| Compound | System | Method | Remark | Result |
|---|---|---|---|---|
| bare monoclinic HfO2(001) | F atom (bonded to 2 Hf of the surface; F-surface Hf 2.05 to 2.19 Å) of reacted ClF3 (split into ClF (on O) and 2 × F (on Hf)), coverage 0.95 per nm² | PBEsol ΔSCF on r2SCAN+rVV10 geometries | its lab check passed, but had no case like this; the surface is metastable, as it has a lower form; other products may be lower | core-level F 1s binding energy (from the vacuum level of the adsorbate-free surface, calibrated to one measured line) 691.16 eV |
| Al2O3/In0.5Ga0.5As(110) | added F atom (bonded to 1 As at 1.89 Å and 1 Ga at 1.97 Å with an angle of 145°; 1.0 Å into the In0.5Ga0.5As from the interface) at an As dangling bond (backed by two Ga and one In) with added F (charge 0; 0.9 Å into the In0.5Ga0.5As from the interface) in a stack | HSE06 ΔSCF | atoms' shifts narrowly missed their lab check; one small model of the interface; the alloy is an ordered stand-in | core-level F 1s binding energy (from the valence band maximum of In0.5Ga0.5As, calibrated to one measured line) 685.31 eV |
| bare, unpassivated (101) surface of the anatase polymorph of TiO2 | F atom (bonded to Xe) of intact adsorbed XeF2, coverage 0.86 × 10¹⁴ cm⁻² | PBEsol ΔSCF on r2SCAN+rVV10 geometries | its lab check passed, but had no case like this; at best metastable, as a reacted form is lower; less sure, as electrons probably drifted into a level that the hole pulls down | core-level F 1s binding energy (from the vacuum level of the adsorbate-free surface, calibrated to one measured line) 690.85 eV |
| N-incorporated SiO2 on the polar surfaces of 4H-SiC | added F atom (bonded to 1 C at 1.43 Å; 0.5 Å into the amorphous SiO2 from the interface at the C face (000-1) of 4H-SiC) at a C dangling bond (backed by three Si) with added F (charge 0; 0.2 Å into the 4H-SiC from the interface at the C face (000-1) of 4H-SiC) in a stack | HSE06 ΔSCF | atoms' shifts narrowly missed their lab check; one small model of the interface | core-level F 1s binding energy (from the valence band maximum of 4H-SiC, calibrated to one measured line) 684.29 eV |
| Al2O3/GaN(0001) | added F atom (bonded to 1 Ga at 1.92 Å and 1 Al at 1.97 Å with an angle of 92°; 0.2 Å into the amorphous Al2O3 from the interface at the Ga face (0001) of GaN) at an N vacancy with added 2 F (charge +1; 1.1 Å into the GaN from the interface at the Ga face (0001) of GaN) in a stack | PBEsol ΔSCF on HSE06 geometries | atoms' shifts narrowly missed their lab check; one small model of the interface; the glass has partly ordered; includes a wider rearrangement of the stack | core-level F 1s binding energy (from the valence band maximum of GaN, calibrated to one measured line) 684.84 eV |
| hydroxyl-covered wurtzite-type ZnO(0001) bearing 5.6 bridge-bonded OH groups per square nanometer | F atom (bonded to Zn of the surface) of intact adsorbed ClF3, coverage 0.92 × 10¹⁴ cm⁻² | r2SCAN ΔSCF on r2SCAN+rVV10 geometries | its lab check passed, but had no case like this; the slab has an unscreened polarization field; partly dissociated, with a bond stretched by over 18%; the slab's own field lowers the top's lines by roughly 0.2 eV against the substrate's; at best metastable, as a reacted form is lower; a bond of the surface opens | core-level F 1s binding energy (from the vacuum level of the adsorbate-free surface, calibrated to one measured line) 686.94 eV |
| AlN(0001) with 75% F coverage relative to the top-layer Al sites | F atom (bonded to W; F-W 1.83 Å) of intact adsorbed WF6, coverage 1.00 × 10¹⁴ cm⁻² | HSE06 ΔSCF on r2SCAN+rVV10 geometries | its lab check passed, but had no case like this; the slab has an unscreened polarization field; the slab's own field lowers the top's lines by roughly 0.55 eV against the substrate's; a bond of the surface opens; less sure, as electrons probably drifted into a level that the hole pulls down | core-level F 1s binding energy (from the vacuum level of the adsorbate-free surface, calibrated to one measured line) 692.89 eV |
| hydroxylated monoclinic ZrO2(-111) surface (4.5 bridging OH/nm²) | F atom (bonded to Si) of intact adsorbed SiF4, coverage 0.75 × 10¹⁴ cm⁻² | HSE06 ΔSCF on r2SCAN+rVV10 geometries | its lab check passed, but had no case like this; a bond of the surface opens | core-level F 1s binding energy (from the vacuum level of the adsorbate-free surface, calibrated to one measured line) 690.03 eV |
| TiN(001)/m-ZrO2(010)/TiN(001) (+5.5 O/nm²) | added F atom (bonded to 1 Ti at 2.08 Å and 2 Zr at 2.14 to 2.64 Å; 2.0 Å into the monoclinic ZrO2(010) from the electrode's outer plane) at F on O's site (2.0 Å into the monoclinic ZrO2(010) from the electrode's outer plane) in a stack | r2SCAN ΔSCF | atoms' shifts narrowly missed their lab check; one small model of the interface; the oxide's binding energies are probably too high | core-level F 1s binding energy (from the Fermi level, calibrated to one measured line) 685.26 eV |
| bare (0001) β-Si3N4 | F atom (in F3W; bonded to W; one of 2 alike) of the adsorbed product of the step WF5* → WF4* + F* (earlier: WF6 dissociates at its bond to F), coverage 0.67 × 10¹⁴ cm⁻² | r2SCAN ΔSCF on r2SCAN+rVV10 geometries | its lab check passed, but had no case like this; the surface is metastable, as it has a lower form; the product may have lower forms; less sure, as electrons probably drifted into a level that the hole pulls down | core-level F 1s binding energy (from the vacuum level of the adsorbate-free surface, calibrated to one measured line) 689.75 eV |